DFT results

r2SCAN run on ordered Ga0.6Al0.4P0.4Sb0.6 (space group R3m), +6.75% shear, axes [11-20] and [1-100] finished: average nearest-neighbor distance = 2.479 Å, minimum distance from P to its nearest neighbors = 2.371 Å, maximum first-shell P–neighbour separation r_max = 2.541 Å
r2SCAN run on ordered Zr3ZnAl0.5In1.5 (space group I4mm), at the lattice parameters of Ti6Zn2AlIn3 finished: average nearest-neighbor distance = 2.829 Å, mean distance between the zirconium site and the 12 closest atoms = 2.899 Å
r2SCAN run on zinc-blende silicon carbide, +4.5% (111) biaxial strain, out-of-plane dimension fixed finished: average nearest-neighbor distance = 1.900 Å, minimum distance from Si to its nearest neighbors = 1.900 Å, maximum first-shell Si–neighbour separation r_max = 1.958 Å
r2SCAN run on Zn2TiO4 (space group Pbam), on the lattice of Zn2HfO4 finished: average nearest-neighbor distance = 1.960 Å, mean distance between the titanium site and the 6 closest atoms = 2.044 Å
r2SCAN run on Pt3Cd (space group Cmmm), on the lattice of Pt3In finished: average nearest-neighbor distance = 2.809 Å, mean distance between the cadmium site and the 12 closest atoms = 2.855 Å
r2SCAN run on ordered In0.2Al0.8P0.2As0.8 (space group R3m), +3% (0001) biaxial strain, out-of-plane dimension fixed finished: average nearest-neighbor distance = 2.477 Å, minimum distance from Al to its nearest neighbors = 2.393 Å, maximum first-shell Al–neighbour separation r_max = 2.529 Å
r2SCAN run on RaSe (space group Fm-3m), on the lattice of RaTe finished: average nearest-neighbor distance = 3.632 Å, mean distance between the selenium site and the 6 closest atoms = 3.632 Å
r2SCAN run on ordered BeCd0.5Zn1.5Te3 (space group P3m1), +4.5% shear, axes [1-100] and [11-20] finished: average nearest-neighbor distance = 2.562 Å, minimum distance from Zn to its nearest neighbors = 2.617 Å, maximum first-shell Zn–neighbour separation r_max = 2.645 Å
r2SCAN run on CuPt-ordered In0.5Ga0.5P (space group R3m), +3% (10-10) biaxial strain, out-of-plane dimension fixed finished: average nearest-neighbor distance = 2.451 Å, minimum distance from In to its nearest neighbors = 2.536 Å, maximum first-shell In–neighbour separation r_max = 2.622 Å
HSE06 run on NaSrGaF6 (space group P312) (remark: doubtful: two programs disagree under PBEsol) finished: average nearest-neighbor distance = 2.003 Å
r2SCAN run on BaRhAu2 (space group R-3m), on the lattice of BaRhCu2 finished: average nearest-neighbor distance = 2.730 Å, mean distance between the gold site and the 6 closest atoms = 2.707 Å
PBEsol run on AlBAs2 (space group R3m), +2% biaxial strain in the (0001) plane, other dimensions held finished: average nearest-neighbor distance = 2.201 Å, minimum distance from Al to its nearest neighbors = 2.383 Å, maximum first-shell Al–neighbour separation r_max = 2.483 Å